{"formula": "sodium silver iodide (Na2AgI3)", "sg": "P-3m1, No. 164", "case": "+0.8% biaxial strain in the (0001) plane", "xc": "HSE06@PBE", "computed band gap Eg [eV]": 3.57}